DFT results

When silver substituting for palladium (AgPd) in Fe3PtPdNi3 [P4mm, #99] (site fraction 1/4) is calculated with r2SCAN, the lattice parameter a is 3.661 Å, the c is 7.434 Å, the doped-site bond distance d_avg, averaged over the 12 nearest neighbours is 2.633 Å and the volume change per atom is 0.468 %.
When strontium substituting for scandium (SrSc) in thortveitite (scandium disilicate) (site fraction 1/6) is calculated with r2SCAN, the lattice parameter a is 6.608 Å, the b is 8.707 Å, the c is 4.674 Å, the doped-site bond distance d_avg, averaged over the 6 nearest neighbours is 2.527 Å and the volume change per atom is 3.399 %.
When sulfur substituting for oxygen (SO) (next to 6 Mg) in Mg6MnFeO8 [P4/mmm, #123] (site fraction 1/16) is calculated with r2SCAN, the lattice parameter a is 4.319 Å, the c is 8.703 Å, the doped-site bond distance d_avg, averaged over the 6 nearest neighbours is 2.316 Å and the volume change per atom is 5.490 %.
When H substituting for O (6-fold site) in Ca2Ga2O5 [Ima2] (1 in 20) is calculated with r2SCAN, the lattice parameter a is 14.69 Å, the b is 5.595 Å, the c is 5.347 Å, the doped-site bond distance d_avg, averaged over the 2 nearest neighbours is 1.955 Å and the volume change per atom is 1.089 %.
When RhZnSb [F-43m, #216] is calculated with r2SCAN, the lattice parameter a is 6.077 Å, the density is 8.586 g/cm3, the average nearest-neighbour interatomic distance is 2.631 Å and the shortest interatomic distance is 2.631 Å.
When titanium substituting for gadolinium (Ti_{Gd}) in GdVO4 (gadolinium vanadate) [I4_1/amd, #141] (site fraction 1/6) is calculated with PBEsol, the lattice parameter a is 7.120 Å, the c is 6.211 Å, the doped-site bond distance d_avg, averaged over the 8 nearest neighbours is 2.222 Å and the volume change per atom is -3.122 %.
When Sb substituting for P in MgP2H10O10 [P-1] (1 in 4) is calculated with HSE06+D3, the lattice parameter a is 5.171 Å, the b is 6.847 Å, the c is 7.042 Å, the doped-site bond distance d_avg, averaged over the 3 nearest neighbours is 1.884 Å and the volume change per atom is 6.353 %.
We ran r2SCAN on bismuth substituting for tellurium (BiTe) (site 1 of 2) in Pb8SSe3Te4 [R-3m, #166] (site fraction 1/8) and found that its lattice parameter a is 8.931 Å, its c is 21.93 Å, its doped-site bond distance d_avg, averaged over the 6 nearest neighbours is 3.212 Å and its volume change per atom is -0.352 %.
When molybdenum substituting for niobium (Mo_{Nb}) in NbV2Al [Fm-3m, #225] (site fraction 1/8) is calculated with PBEsol, the lattice parameter a is 6.169 Å, the doped-site bond distance d_avg, averaged over the 8 nearest neighbours is 2.629 Å and the volume change per atom is -0.832 %.
We ran r2SCAN on aluminum substituting for nickel (AlNi) (site 1 of 2) in HfTaNi6 [P-6m2, #187] (site fraction 1/18) and found that its lattice parameter a is 5.154 Å, its c is 4.305 Å, its doped-site bond distance d_avg, averaged over the 12 nearest neighbours is 2.623 Å and its volume change per atom is 1.770 %.
We ran HSE06 on Cs2OsO2Cl4 [I4/mmm, #139] and found that its lattice parameter a is 7.384 Å, its c is 10.10 Å, its density is 3.799 g/cm3, its average nearest-neighbour interatomic distance is 2.447 Å and its shortest interatomic distance is 1.721 Å.
We ran r2SCAN on vanadium substituting for molybdenum in Bi2MoO6 [P4_2/mnm, #136] (site fraction 1/4) and found that its lattice parameter a is 5.019 Å, its c is 10.17 Å, its doped-site bond distance d_avg, averaged over the 6 nearest neighbours is 1.910 Å and its volume change per atom is -1.667 %.
When NaLi2CrO4 [I-42m, #121] is calculated with r2SCAN, the lattice parameter a is 4.937 Å and the c is 7.356 Å.
When gallium substituting for zinc (GaZn) in Sr2ZnSb2 [Cmc2_1, #36] (site fraction 1/6) is calculated with r2SCAN, the lattice parameter a is 4.711 Å, the b is 17.46 Å, the c is 7.914 Å, the doped-site bond distance d_avg, averaged over the 4 nearest neighbours is 2.863 Å and the volume change per atom is 0.544 %.
We ran r2SCAN on titanium substituting for indium (TiIn) in InAs (indium arsenide) (site fraction 1/16) and found that its lattice parameter a is 6.095 Å, its doped-site bond distance d_avg, averaged over the 4 nearest neighbours is 2.528 Å and its volume change per atom is -0.671 %.
When tantalum substituting for zirconium (TaZr) in Zr2SnSiTe2 [P-4m2, #115] (site fraction 1/8) is calculated with r2SCAN, the lattice parameter a is 3.916 Å, the c is 8.840 Å, the doped-site bond distance d_avg, averaged over the 9 nearest neighbours is 2.967 Å and the volume change per atom is -1.042 %.